With r²SCAN, we obtain for rhombohedral ordered Hg₀.₄Cd₀.₆S (#160) (fixed Hg₂Zn₃S₅ cell) (remark: without LO-TO splitting) a highest zone-center phonon of 366 cm⁻¹.
With r²SCAN, we obtain for AlIn3P3Sb (Pm) an electron effective mass of 0.10 electron masses.